Computed values

Calculations on Co4In5Ni (#123) with r²SCAN yield a magnetic moment of 0.00 μB/atom.